{"formula": "indium gallium oxide InGaO3", "sg": "R3c", "xc": "r²SCAN", "density [g/cm³]": 7.03, "energy above competing phases [meV/atom]": 45, "cohesive energy [eV/atom]": 4.68}
{"formula": "TlSi2O4", "sg": "R-3m", "xc": "r²SCAN", "density [g/cm³]": 3.94, "cohesive energy [eV/atom]": 5.73, "states at Fermi level [per eV per atom]": 0.126}
{"formula": "zirconium niobium germanide Zr2NbGe2", "sg": "Immm", "xc": "r²SCAN", "density [g/cm³]": 7.41, "energy above competing phases [meV/atom]": 176, "cohesive energy [eV/atom]": 5.79, "states at Fermi level [per eV per atom]": 0.67}
{"formula": "NaLiCdSiSe4", "sg": "Pc", "xc": "r2SCAN+rVV10", "density [g/cm³]": 3.93, "energy above competing phases [meV/atom]": 34, "cohesive energy [eV/atom]": 3.37}
{"formula": "BaAl2HfO6", "sg": "C2/c", "xc": "r²SCAN", "density [g/cm³]": 5.52, "energy above competing phases [meV/atom]": 38, "cohesive energy [eV/atom]": 6.72}
{"formula": "platinum silicide Pt5Si4", "sg": "P21/m", "xc": "r²SCAN", "density [g/cm³]": 13.11, "energy above competing phases [meV/atom]": 19, "cohesive energy [eV/atom]": 5.93, "states at Fermi level [per eV per atom]": 0.26}
{"formula": "gallium arsenide GaAs", "experimental value": "density = 5.32 g/cm³ (cubic, 298 K), cohesive energy = 3.17 eV per atom (enthalpy of atomisation)", "xc": "r²SCAN", "density [g/cm³]": 5.27, "energy above competing phases [meV/atom]": -450, "cohesive energy [eV/atom]": 3.30}
{"formula": "Y2Si(AsF6)4F6", "sg": "C2/m", "xc": "r²SCAN", "density [g/cm³]": 3.66, "cohesive energy [eV/atom]": 4.24}
{"formula": "LaY2Pt9 intermetallic", "sg": "R-3m", "xc": "r²SCAN", "density [g/cm³]": 15.40, "energy above competing phases [meV/atom]": 13, "cohesive energy [eV/atom]": 6.31, "states at Fermi level [per eV per atom]": 0.76}
{"formula": "nickel rhodium silicide Ni2Rh3Si3", "sg": "Pbam", "xc": "r²SCAN", "density [g/cm³]": 8.49, "cohesive energy [eV/atom]": 5.59, "states at Fermi level [per eV per atom]": 0.501}
{"formula": "Sn5As6", "sg": "R-3m", "case": "no spin", "xc": "r²SCAN", "density [g/cm³]": 6.47, "cohesive energy [eV/atom]": 3.06, "states at Fermi level [per eV per atom]": 0.257}
{"formula": "Ti2Fe4BeAl intermetallic", "sg": "P4/mmm", "xc": "r²SCAN", "density [g/cm³]": 5.94, "energy above competing phases [meV/atom]": 167, "cohesive energy [eV/atom]": 4.54, "states at Fermi level [per eV per atom]": 0.66}
{"formula": "Li3Ga7Ge6N16", "sg": "P63", "xc": "r²SCAN", "density [g/cm³]": 5.43, "energy above competing phases [meV/atom]": 7, "cohesive energy [eV/atom]": 4.42}
{"formula": "Cs4Na3CaSbTe3", "sg": "P4/nmm", "xc": "r2SCAN+rVV10", "density [g/cm³]": 3.92, "energy above competing phases [meV/atom]": 2, "cohesive energy [eV/atom]": 2.77}
{"formula": "Ti3Se2S2", "sg": "C2/m", "xc": "r²SCAN", "density [g/cm³]": 4.59, "energy above competing phases [meV/atom]": 36, "cohesive energy [eV/atom]": 5.07, "states at Fermi level [per eV per atom]": 0.46}
{"formula": "Ca4HfN4", "sg": "P-1", "xc": "r²SCAN", "density [g/cm³]": 4.34, "energy above competing phases [meV/atom]": -16, "cohesive energy [eV/atom]": 5.11}
{"formula": "barium lanthanum titanium nitride BaLaTi2N4", "sg": "P4mm", "xc": "r²SCAN", "density [g/cm³]": 5.94, "energy above competing phases [meV/atom]": 81, "cohesive energy [eV/atom]": 5.86, "states at Fermi level [per eV per atom]": 0.42}
{"formula": "lanthanum lutetium aluminum oxide La3Lu2Al3O12", "sg": "Ia-3d", "xc": "r²SCAN", "density [g/cm³]": 6.43, "energy above competing phases [meV/atom]": 33, "cohesive energy [eV/atom]": 6.91}
{"formula": "MgSc8In22TcS48", "sg": "P1", "xc": "r²SCAN", "density [g/cm³]": 4.32, "energy above competing phases [meV/atom]": 57, "cohesive energy [eV/atom]": 4.03}
{"formula": "SnB4O7", "sg": "Cc", "experimental value": "SnB4O7 (β, Pmn21): density = 4.44 g/cm³ (calculated from X-ray cell)", "xc": "r²SCAN", "density [g/cm³]": 2.99, "energy above competing phases [meV/atom]": 23, "cohesive energy [eV/atom]": 6.34}
{"formula": "bismuth niobium nitride Bi3Nb8N6", "sg": "P-3", "xc": "r²SCAN", "density [g/cm³]": 9.01, "energy above competing phases [meV/atom]": 161, "cohesive energy [eV/atom]": 5.96, "states at Fermi level [per eV per atom]": 0.40}
{"formula": "Zn2Be3Si5N10", "sg": "Pc", "xc": "r²SCAN", "density [g/cm³]": 3.99, "energy above competing phases [meV/atom]": 34, "cohesive energy [eV/atom]": 5.47}
{"formula": "Ti2IrO6", "sg": "P42/mnm", "xc": "r²SCAN", "density [g/cm³]": 6.71, "energy above competing phases [meV/atom]": 84, "cohesive energy [eV/atom]": 6.18, "states at Fermi level [per eV per atom]": 0.24}
{"formula": "Li2YSiN3", "sg": "C2/m", "xc": "r²SCAN", "density [g/cm³]": 3.52, "energy above competing phases [meV/atom]": 156, "cohesive energy [eV/atom]": 4.96}
{"formula": "Rb2B3C22", "sg": "Cmmm", "xc": "r²SCAN", "density [g/cm³]": 1.95, "energy above competing phases [meV/atom]": 28, "cohesive energy [eV/atom]": 7.01, "states at Fermi level [per eV per atom]": 0.01}
{"formula": "SiO2", "sg": "C2/m", "experimental value": "SiO2 (amorphous, fused quartz): density = 2200 kg/m³ (298 K); SiO2 (phase not stated): cohesive energy = 6.43 eV per atom (heats of formation)", "xc": "r2SCAN+rVV10", "density [g/cm³]": 2.42, "cohesive energy [eV/atom]": 6.52}
{"formula": "CuAu5 intermetallic", "sg": "Imm2", "xc": "r²SCAN", "density [g/cm³]": 16.98, "energy above competing phases [meV/atom]": 53, "cohesive energy [eV/atom]": 3.47, "states at Fermi level [per eV per atom]": 0.28}
{"formula": "magnesium scandium niobium nitride MgSc2NbN4", "sg": "Cmmm", "xc": "r²SCAN", "density [g/cm³]": 5.02, "energy above competing phases [meV/atom]": 38, "cohesive energy [eV/atom]": 6.13, "states at Fermi level [per eV per atom]": 0.22}
{"formula": "ordered Na0.25Li0.75F", "sg": "Pm-3m", "xc": "r²SCAN", "density [g/cm³]": 2.68, "energy above competing phases [meV/atom]": 74, "cohesive energy [eV/atom]": 4.21}
{"formula": "Mn2Ni4InGa intermetallic", "sg": "P4/mmm", "xc": "r²SCAN", "density [g/cm³]": 8.57, "cohesive energy [eV/atom]": 4.09, "states at Fermi level [per eV per atom]": 0.407}
{"formula": "BiSbO2S", "sg": "P-1", "xc": "r2SCAN+D4", "density [g/cm³]": 6.75}
{"formula": "NaSrP", "sg": "P-62m", "xc": "r2SCAN+rVV10", "density [g/cm³]": 3.13, "energy above competing phases [meV/atom]": -85, "cohesive energy [eV/atom]": 3.21}